Computed values

With r2SCAN+rVV10, we obtain for a 3-atom Ir cluster on monolayer MoSe2 (lowest heaped or upright form) a shortest Ir-Ir distance in the cluster of 2.41 angstrom, a d_min to surface Se of 2.33 angstrom, a net Bader charge of the cluster of -0.12 e, a Σm_Hirshfeld over the cluster atoms (spin only) of 2.5 μ_B and a metal–support adhesion energy of the whole cluster, with the free cluster held in its adsorbed shape (positive if bound) of 4.30 eV.
Calculations on Ru(0001) slab with adsorbed cyclo[C(C(CH2)(CH3))CHCHC(CH2)CHCH] with RPBE//rev-vdW-DF2 (remark: the same calculation in rev-vdW-DF2 missed its lab check) yield a formation energy with CH4(g) and H2(g) as reference states of 10.66 eV.
With DFT (PBEsol), we obtain for an asymmetric Σ75 (3 -4 0)/(2 -11 10) coincidence site lattice boundary of 52.2° misorientation in CsCl-type IrAl with Ir substituted for Al (energetically preferred among the arrangements tried, N_antisite/A = 5.95 nm⁻²) (remark: not checked against measurements) a total segregation energy divided by the number of antisite atoms (from substitutional sites in bulk IrAl, negative if bound) of -1.54 eV.
With scalar-relativistic PBE0, we obtain for a neutral I atom interacting with a neutral Re atom in vacuum (lowest-lying state found, classical elastic scattering, repulsive part of the interaction, vs. relative kinetic energy) (remark: not checked against measurements) a transport cross-section σtr at E = 100 eV of 5.84 Å², a transport cross-section σtr at E = 300 eV of 3.79 Å², a transport cross-section σtr at E = 1000 eV of 2.16 Å² and a transport cross-section σtr at E = 3000 eV of 1.21 Å².
Calculations on the gas-phase ion-pair formation e⁻ + PCl2(NCO) → PCl(NCO)⁺ + Cl⁻ + e⁻ with PBE0-D3(BJ)//ωB97X-D3(BJ) (remark: not checked against measurements) yield a reaction threshold energy from thermochemistry at 0 K of 8.03 eV.
Calculations on C on O's site next to interstitial H in HfZrO4 in Pc (polar orthorhombic phase, Hf and Zr in alternate (001) planes, charge 0, spin 1/2, on the O site with 2 Hf and 1 Zr at a mean 2.11 Å, about C1 symmetry, nucleus: Hf with 6 O at 2.05 to 2.23 Å, 1 C at 2.29 Å and 1 H at 2.48 Å, 2.29 Å from the atom with the most spin) with PBEsol on HSE06 geometries (remark: this charge is never the stable one) yield a net spin within the atom's Voronoi cell of 0.060 electrons.
Calculations on w-AlN:Sc with Sc at 16.7% of cation sites ((0001) thin film under +2% biaxial strain, one quasirandom Al40Sc8N48 supercell) with r2SCAN+rVV10 (remark: not checked against measurements) yield an open-circuit longitudinal sound velocity along the c axis of 9.48 km/s.
Calculations on tetrakis(dimethylamido)molybdenum adsorbed on amorphous SiO2 with 4.1 OH/nm² (surface cell area 1.45 nm²) with optB88-vdW//r2SCAN+rVV10 (remark: not checked against measurements; one patch of a glass that a learned potential made; the slab has a lower form) yield an energy of molecular adsorption, with negative values meaning bound of -1.58 eV.
With rev-vdW-DF2//r2SCAN+rVV10, we obtain for the reaction O-H* + ZrCp(NMe2)3 → O-Zr(C5H5)(NMe2)2* + HNMe2 (first ligand exchange) on amorphous HfO2 with 6.7 OH/nm² (1.19 nm² supercell) (remark: not checked against measurements; one patch of a glass that a learned potential made) an adsorption energy of the reactant before it reacts (negative values mean binding) of -1.30 eV and an overall reaction energy at the best site found, separated reactants to separated products of -1.61 eV.
Calculations on the Cl_i defect in cubic elemental tantalum in Im-3m (most favorable site, Cl 6-fold coordinated to Ta, μ_Cl referenced to HCl consumed and H2 formed) with PBEsol on rescaled r2SCAN geometries (remark: not checked against measurements) yield a solution energy E_sol excluding zero-point energy of 2.53 eV and an energy of dissolution (r2SCAN ZPVE included) of 2.55 eV.
Calculations on solid Pd(C8H8NO)2 (C8H8NO has SMILES CC([O-])=Cc1ccccn1) (molecular solid, P21/c, 2 f.u. per primitive cell) with rev-vdW-DF2 (remark: this method missed its lab check on differences between like compounds) yield a ZPE(gas) − ZPE(crystal) of -3.1 kJ/mol.
Calculations on an In atom (with a share of the trapped electrons; neighbours O at 2.14, 2.18 and 2.29 Å; nearest metal In at 2.84 Å; 3.81 Å from the defect) at an O vacancy holding one H (charge -1; as H on metal; the missing O was bonded to 1 In, 1 Ga and 2 Zn; nearest metals Zn at 1.6 Å, Zn at 1.9 Å, Ga at 2.2 Å, In at 2.6 Å and Ga at 3.0 Å) in amorphous InGaZnO4 (cooled at 3 K/ps) with r2SCAN meta-GGA (remark: such values missed their lab check, which had only other elements; a learned potential made the glass; metals trap two of the electrons, and in HSE06 such forms are almost never as stable as charge +1) yield a QCC C_Q for In-115 of -320 MHz and an asymmetry parameter of the nuclear quadrupole interaction of 0.73.
Calculations on the V_In defect in indium monophosphide (charge -1, spin 1, about C2v symmetry, nucleus: In with 4 P at 2.53 to 2.59 Å, 4.86 Å from the atom with the most spin, mean of 4 alike) with r2SCAN on HSE06 geometries (remark: a lower, rearranged state exists; the ground state is unsure; the isotropic part lacks core polarization; in a test radical the isotropic part was over 25% off the all-electron value) yield an A_iso(¹¹⁵In) of 13.2 MHz and an axial component of the ¹¹⁵In hyperfine tensor, (A∥ − a_iso)/2 of 2.22 MHz.
Calculations on the S_Rh defect in elemental rhodium with r2SCAN meta-GGA (remark: the same calculation in PBEsol missed its lab check) yield a relaxation volume ΔV_rel of 2.2 Å³, a rate of change of formation energy with (111) in-plane biaxial tensile strain of -56 meV/%, a strain derivative of the defect formation energy for uniaxial stress along [100] (tensile strain positive), minimum over defect orientations of -35 meV/% and a strain derivative of the defect formation energy for uniaxial stress along [100] (tensile strain positive), maximum over defect orientations of -5 meV/%.
Calculations on a Si dangling bond (backed by two Si and one Ge, a model of the Pb1 centre) near the interface of SiO2 layer on Si0.75Ge0.25(001) strained to match silicon in-plane (1.0 Å into the Si0.75Ge0.25 from interface 1, total charge 0, reaction: Si• + H2 → Si-H + H) with HISS (remark: one path at one site in one model; the same calculation in HSE06 missed its lab check) yield a forward barrier height of 1.20 eV, an energy of the transition state relative to the final state of 0.17 eV and a reaction energy, ΔE of 1.03 eV.
With r2SCAN+rVV10, we obtain for a freestanding (111)-oriented film of cubic ZrO2 (P-43m, 5 cation layers thick) (both faces clean, not allowed to lower its symmetry) (remark: not checked against measurements; keeps its phase only while its symmetry is held) a surface formation energy (mean of both faces) of 1.39 J/m², an excess energy over the monoclinic bulk crystal (space group P21/c) of 480.7 meV per cation, a relative energy (vs. this slab's lowest-energy structure found) of 13 meV per cation and a magnitude of the vacuum-level step across the film of 0.07 eV.